Simulation summary

crystal	symmetry	functional	remark	energy of mixing ΔE_mix (reference states: Ga₂SeSTe and Al₂SeSTe, both in space group Cc) [meV/atom]
Ga₃AlSe₂S₂Te₂	P1	HSE12	doubtful: it includes the strain energy of another functional's geometry	-3.242
AlGaSeSTe	Cc	DFT (LDA)	-	8.034